First-principles data

With DFT-HSE06, we obtain for monoclinic Ga4BNP4(0 1 0) [Cm] (slab thickness = 7.2 Å) a surface energy of 0.66 J/m².
With DFT-r2SCAN, we obtain for hexagonal Ni5Al(10-10) [P-62m] (slab thickness = 14.9 Å) a surface energy of 2.54 J/m².
With SevenNet-l3i5 (machine-learned potential), we obtain for tetragonal Ca5RhPd4(1 1 0) [P4/mmm] (slab thickness = 9.9 Å) a surface energy of 0.45 J/m².
Calculations on the (100) surface of NbNiGe [Pnma] (12.5 Å film) with HSE03 (remark: doubtful: it includes the strain energy of another functional's geometry) yield a surface energy of 2.82 J/m².
With SevenNet-l3i5 (machine-learned potential), we obtain for tetragonal KCuFCl2(1 0 0) [I4/mcm] (slab thickness = 13.9 Å) a surface energy of 0.12 J/m².
Calculations on tetragonal Sr2CuO2ClI(1 0 0) [I4mm] (slab thickness = 5.9 Å) with BEEF-vdW (remark: doubtful: it includes the strain energy of another functional's geometry) yield a surface energy of 0.85 J/m².
Calculations on tetragonal RuRh4(0 0 1) [I4/m] (slab thickness = 7.5 Å) with mBEEF (remark: doubtful: it includes the strain energy of another functional's geometry) yield a surface energy of 2.69 J/m².
Calculations on the (1 0 0) surface of orthorhombic yttrium tantalate (YTaO4) [Pmn21] (slab thickness = 7.1 Å) with DFT-PBEsol yield a surface energy of 0.95 J/m².
Calculations on tetragonal IrCu(0 0 1) [P4/nmm] (slab thickness = 14.0 Å) with DFT-PBEsol yield a surface energy of 3.79 J/m².
With r2SCAN+SOC, we obtain for the (100) surface of YZrGe [P4/nmm] (16.5 Å film) (remark: doubtful: it includes the strain energy of another functional's geometry) a surface energy of 1.59 J/m².
Calculations on the (010) surface of Cr5Al [Cmmm] (12.1 Å film) with optB86b-vdW (remark: doubtful: it includes the strain energy of another functional's geometry) yield a surface energy of 3.44 J/m².
With HISS, we obtain for hexagonal ZrCu3(0001) [P63/mmc] (slab thickness = 6.3 Å) (remark: doubtful: it includes the strain energy of another functional's geometry) a surface energy of 1.82 J/m².
Calculations on monoclinic In3BAs2Sb2(0 1 0) [Cm] (slab thickness = 8.4 Å) with DFT-PBEsol yield a surface energy of 0.44 J/m².
With DFT-HSE06, we obtain for the (010) surface of FePd6Au5 [Cmmm] (6.0 Å film) (remark: doubtful: it includes the strain energy of another functional's geometry) a surface energy of 1.20 J/m².
Calculations on the (010) surface of CuSbSe [Pnma] (8.2 Å film) with MACE-MPA-0 (machine-learned potential) yield a surface energy of 0.27 J/m².
With HSE12s, we obtain for the (010) surface of MgVO3 [Cmcm] (5.1 Å film) (remark: doubtful: it includes the strain energy of another functional's geometry) a surface energy of 0.84 J/m².
Calculations on orthorhombic Au4Al(0 1 0) [Cmmm] (slab thickness = 4.9 Å) with DFT-r2SCAN yield a surface energy of 0.95 J/m².
With DFT-HSE06, we obtain for monoclinic Pb3S2I2(0 0 1) [C2/m] (slab thickness = 16.2 Å) a surface energy of 0.04 J/m².
With DFT-PBEsol, we obtain for rhombohedral Sc3HfPd4(11-20) [R-3m] (slab thickness = 6.9 Å) a surface energy of 1.39 J/m².
With DFT-HSE06, we obtain for tetragonal Zr4NbC4(0 0 1) [I4/m] (slab thickness = 4.7 Å) (remark: doubtful: it includes the strain energy of another functional's geometry) a surface energy of 1.78 J/m².
Calculations on the (110) surface of Heusler ScCu2Ga [Fm-3m] (6.5 Å film) with DFT-PBEsol yield a surface energy of 1.56 J/m².
With DFT-r2SCAN, we obtain for tetragonal Sc4RhGa3(1 1 0) [P4/mmm] (slab thickness = 9.3 Å) a surface energy of 1.33 J/m².
With DFT-HSE06, we obtain for monoclinic Hf5C4N(1 0 0) [C2/m] (slab thickness = 4.7 Å) (remark: doubtful: it includes the strain energy of another functional's geometry) a surface energy of 4.52 J/m².
Calculations on orthorhombic PtSiS(1 0 0) [Pca21] (slab thickness = 11.5 Å) with DFT-HSE06 (remark: doubtful: it includes the strain energy of another functional's geometry) yield a surface energy of 1.37 J/m².
Calculations on chalcopyrite CdSiSb2(1 1 0) (slab thickness = 6.7 Å) with DFT-r2SCAN yield a surface energy of 0.51 J/m².
Calculations on tetragonal Y5AuCu4(1 0 1) [P4/mmm] (slab thickness = 10.2 Å) with HSEsol (remark: doubtful: it includes the strain energy of another functional's geometry) yield a surface energy of 1.43 J/m².
With DFT (LDA), we obtain for antifluorite magnesium germanide(1 1 0) [Fm-3m] (slab thickness = 6.7 Å) a surface energy of 0.96 J/m².
With AM05, we obtain for tetragonal ordered Cd0.2Hg0.8Se0.4Te0.6(1 0 0) [I-4m2] (slab thickness = 6.8 Å) a surface energy of 0.24 J/m².
Calculations on the (11-20) surface of Au3Ag [P-6m2] (4.3 Å film) with PET-OMat-S (machine-learned potential) yield a surface energy of 0.86 J/m².
With DFT-r2SCAN, we obtain for tetragonal Pd4Au3Al(1 0 0) [I4/mmm] (slab thickness = 6.1 Å) a surface energy of 1.41 J/m².
Calculations on the (100) surface of InGa5N6 [C2] (9.7 Å film) with DFT-HSE06 yield a surface energy of 1.81 J/m².
Calculations on the (101) surface of HfGeO4 [I41/a] (13.2 Å film) with DFT-PBEsol yield a surface energy of 1.68 J/m².